Simulation summary

At the DFT-HSE06 level, an Al vacancy (V(Al)) in CdAlSbS [No. 160] (remark: further charges may be stable) shows an E(+/−) - E_VBM of 0.37 eV, an E_CBM - E(+/−) of 0.68 eV, an E(−/2−) - E_VBM of 0.94 eV and an E_CBM - E(−/2−) of 0.10 eV. At the DD-RSH-CAM level, Si at the B position (Si(B)) in CuBSe2 [No. 33] shows an E(+/−) - E_VBM of 1.66 eV and an E_CBM - E(+/−) of 1.21 eV. According to DFT-HSE06, La at the Hg position (La(Hg)) in MgHg3Te4 [No. 215] has an E(+/0) - E_VBM of 0.77 eV and an E_CBM - E(+/0) of 0.00 eV. At the DD-RSH-CAM level, a Zn interstitial (Zn(i)) in ZnSe (remark: further charges may be stable) shows an E(2+/0) - E_VBM of 2.62 eV and an E_CBM - E(2+/0) of 0.44 eV. At the r²SCAN with HSE06 band edges level, a K interstitial (K(i)) in KNd(SO4)2·H2O [No. 14] (remark: further charges may be stable; 4f levels left out) shows an E(+/0) - E_VBM of 5.25 eV and an E_CBM - E(+/0) of 2.29 eV. According to DFT-HSE06, La at the Ca position (La(Ca)) in CaCdSn2Se4 [No. 10] has an E(+/0) - E_VBM of 0.27 eV and an E_CBM - E(+/0) of 0.00 eV. At the DFT-HSE06 level, a Mg vacancy (V(Mg)) in MgAl2SiN4 [No. 121] (remark: further charges may be stable) shows an E(−/2−) - E_VBM of 2.18 eV and an E_CBM - E(−/2−) of 2.30 eV. According to r²SCAN+rVV10 with HSE06 band edges, O vacancy in ZnC6H2O4N2·2H2O [P-1] (site 2i at 0.44 0.29 0.13) (remark: further charges may be stable) has an E(2+/0) - E_VBM of 2.10 eV and an E_CBM - E(2+/0) of 1.50 eV.